{"formula": "Ba2TlInBr5Cl", "sg": "P1", "xc": "MACE-MPA-0 (machine-learned potential)", "volume [Å³/atom]": 44.1}
{"formula": "Ag2CdSiSe3Te", "sg": "Cm", "case": "-3% biaxial strain in the (100) plane", "xc": "hybrid DFT (HSE06)", "lattice constant a [Å]": 8.571, "lattice constant b [Å]": 8.094, "lattice constant c [Å]": 7.207, "density [g/cm³]": 5.669, "mean distance to the nearest neighbour [Å]": 2.438, "shortest distance from Ag to its first shell of neighbours [Å]": 2.604}
{"formula": "orthorhombic disilicon dinitride oxide", "sg": "Cmc21, No. 36", "case": "-1.5% uniaxial strain along [001]", "xc": "GLLB-SC", "calculated band gap [eV]": 8.27}
{"formula": "monoclinic PbCd3Te4", "sg": "Cm, No. 8", "xc": "DFT (LDA)", "mean electron mass [m_e]": 0.19}
{"formula": "tetragonal In2SnS", "sg": "I-42d, No. 122", "xc": "hybrid DFT (HSE06)", "volume [Å³/atom]": 31.0}
{"formula": "rhombohedral TiMo2Si2C5", "sg": "R3m, No. 160", "xc": "AM05", "remark": "doubtful: it includes the strain energy of another functional's geometry", "energy of formation [eV/atom]": 0.13}
{"formula": "triclinic Si7Ge5P16", "sg": "P1, No. 1", "xc": "PET-MAD-S 1.6 (machine-learned potential)", "volume [Å³/atom]": 21.3}
{"formula": "tetragonal Mg2CuInSe4", "sg": "I-42m, No. 121", "xc": "GW (G0W0@HSE06)", "calculated smallest direct gap [eV]": 1.995}